Formula, System, Theory, Remark, Result
α-cristobalite SiO2(101) with a single-silanol surface concentration of 4.9 × 10¹⁴ cm⁻², "reaction O-Ge(OEt)3* + NH3 → O-Ge(NH2)(OEt)2* + EtOH (co-reactant's ligand exchange; following O-H* + Ge(OEt)4 → O-Ge(OEt)3* + EtOH; the grafted Ge is bonded to one O of the surface), 1.63 nm² cell", transition-state theory on HSE06-D3(BJ)//r2SCAN+rVV10, r2SCAN+rVV10 missed its lab check on barriers; a higher saddle may lie on the way; the products lie above the transition state, "log10 of the reaction rate per free site (s⁻¹) from the gas phase at 1 Torr and 100 °C -1.3; log10 of the reaction rate per free site (s⁻¹) from the gas phase at 1 Torr and 200 °C -0.9; log10 of the reaction rate per free site (s⁻¹) from the gas phase at 1 Torr and 300 °C -0.6; log10 of the reaction rate per free site (s⁻¹) from the gas phase at 1 Torr and 400 °C -0.4; log10 k for the surface reaction of the adsorbed reactant (k in s⁻¹, 100 °C) 0.3; log10 k for the surface reaction of the adsorbed reactant (k in s⁻¹, 200 °C) 2.6"
Si0.5Ge0.5(100) 2×1 with a single Cl bonded to each dimer atom, "etch step Cl2(g) → Cl (held as an anion, near the surface but with no covalent bond to it) + Cl (on its neighbour Si and a further Ge), with the surface's Si-Ge parted (the first reaction of Cl2 near the Si-Si back bond of (*Ge)(*Si)SiCl2; once the site has reacted with 1 Cl2), 1.22 nm² cell", transition-state theory on HSE06-D3(BJ)//r2SCAN+rVV10 with a ωB97M-V cluster correction, r2SCAN+rVV10 missed its lab check on barriers; a higher saddle may lie on the way; another bond may react more easily; includes the strain of a crowded layer; one random arrangement of the alloy, "log10 of the reaction rate per free site (s⁻¹) from the gas at 1 Torr and 25 °C -13.7; log10 of the reaction rate per free site (s⁻¹) from the gas at 1 Torr and 250 °C -6.7; log10 of the reaction rate per free site (s⁻¹) from the gas at 1 Torr and 600 °C -2.8; log10 k (k in s⁻¹) at 25 °C, starting from the adsorbed state -7.1; log10 k (k in s⁻¹) at 250 °C, starting from the adsorbed state 1.0"
hydrogen-terminated germanium (111) with one Ge-H bond per top-layer atom, "etch step (*Ge)GeH(OH)2 + HCl(g) → *GeH + GeHCl(OH)2(g) (HCl breaking the last Ge-Ge back bond), 1.25 nm² cell", transition-state theory on rev-vdW-DF2//r2SCAN+rVV10, r2SCAN+rVV10 missed its lab check on barriers, log10 of the reaction rate per free site in s⁻¹ from the gas phase at 1 Torr and 25 °C -14.4; log10 of the reaction rate per free site in s⁻¹ from the gas phase at 1 Torr and 250 °C -7.3; log10 of the reaction rate per free site in s⁻¹ from the gas phase at 1 Torr and 600 °C -3.4; log₁₀ of the surface reaction rate constant k (s⁻¹) from the adsorbed state at 25 °C -10.3; log₁₀ of the surface reaction rate constant k (s⁻¹) from the adsorbed state at 250 °C -0.7; log₁₀ of the surface reaction rate constant k (s⁻¹) from the adsorbed state at 600 °C 4.4
amorphous Si3N4 with 4.3 NH2 and 4.3 NH per nm², "etch step (*N)3Si(OH) + H2O(g) → (*N)2Si(OH)2 + *NH (H2O breaking the Si-N back bond), at the Si that starts bonded to O at 1.65, N at 1.74, N at 1.75 and N at 1.77 Å, whose 1.77 Å bond breaks, 1.16 nm² cell", transition-state theory on RPBE//r2SCAN+rVV10, "r2SCAN+rVV10 missed its lab check on barriers; a lower path may exist; its edge-sharing tetrahedra may be unusually reactive; one patch of a glass that a learned potential made; one site of one small amorphous model; the surface is metastable, as it has a lower form", log10 of the reaction rate per free site in s⁻¹ from the gas phase at 1 Torr and 25 °C -34.8; log10 of the reaction rate per free site in s⁻¹ from the gas phase at 1 Torr and 250 °C -19.3; log10 of the reaction rate per free site in s⁻¹ from the gas phase at 1 Torr and 600 °C -10.9
hydrogen-terminated silicon (110) with one Si-H bond per top-layer atom, "etch step (*Si)(*SiH)2SiI + HI(g) → (*SiH)2SiI2 + *SiH (HI breaking the Si-Si back bond), 1.25 nm² cell", transition-state theory on HSE06-D3(BJ)//r2SCAN+rVV10 with a ωB97M-V cluster correction, r2SCAN+rVV10 missed its lab check on barriers, log10 of the reaction rate per free site in s⁻¹ from the gas phase at 1 Torr and 25 °C -41.1; log10 of the reaction rate per free site in s⁻¹ from the gas phase at 1 Torr and 250 °C -22.1; log10 of the reaction rate per free site in s⁻¹ from the gas phase at 1 Torr and 600 °C -11.8; log₁₀ of the surface reaction rate constant k (s⁻¹) from the adsorbed state at 25 °C -34.8; log₁₀ of the surface reaction rate constant k (s⁻¹) from the adsorbed state at 250 °C -14.5
clean InN(0001)-2×2 with In adatoms, "reaction NH2N(CH3)2(g) → NH2* + N(CH3)2* (dissociative adsorption; NH2 goes to the In rest atom and N(CH3)2 to the In adatom) at an adatom and the nearest rest atom (bare In and bare In), 1.30 nm² cell", transition-state theory on HSE06-D3(BJ)//r2SCAN+rVV10, r2SCAN+rVV10 missed its lab check on barriers; its electronic state is in doubt, log10 of the reaction rate per free site in s⁻¹ from the gas at 1 Torr and 400 °C 4.2; log10 of the reaction rate per free site in s⁻¹ from the gas at 1 Torr and 550 °C 3.7; log10 of the reaction rate per free site in s⁻¹ from the gas at 1 Torr and 700 °C 3.3